| Compound | Symmetry | Method | Remark | Formation energy [eV/atom] |
|---|---|---|---|---|
| La2Ni4CuSi3 | P-4m2 | DFT (r2SCAN) | - | -0.65 |
| Pb2HgSnS4 | Pmm2 | DFT (r2SCAN) | - | -0.43 |
| NaCaSb | F-43m | N12 | - | -0.56 |
| VTiTaO6 | P42nm | DFT (r2SCAN) | - | -3.10 |
| Ga2In2As3Sb | P3m1 | rSCAN | - | -0.34 |
| MnCo2In3 | P4/mmm | hybrid DFT (HSE06) | doubtful | 0.04 |
| Pb3Cd2S4Se | R3m | DFT (r2SCAN) | doubtful: it includes the strain energy of another functional's geometry | -0.68 |
| Ge9C | I-4 | hybrid DFT (HSE06) | - | 0.18 |
| Y2ZrN3 | P-3m1 | RPA@r²SCAN | - | -1.90 |
| NiCo2CuSn2 | Immm | PET-OMat-S (machine-learned potential) | - | 0.07 |
| UAg2Si2 | I4/mmm | DFT (r2SCAN) | - | -0.21 |
| BaPtO3 | Cmcm | DFT (PBEsol) | - | -1.55 |